DFT results

BeCdSe2 [I-42d, #122], neutral cadmium vacancy defect, periodic cell with 32 atoms
functional: DFT (r2SCAN)
average outward breathing displacement of the defect's nearest neighbours: 0.143 angstrom
max. displacement of host atoms: 0.154 angstrom

Ti3Mo4RuN8 [Cm, #8], neutral molybdenum vacancy defect (site 3 of 4), periodic cell with 32 atoms
functional: DFT (r2SCAN)
average outward breathing displacement of the defect's nearest neighbours: 0.073 angstrom
max. displacement of host atoms: 0.273 angstrom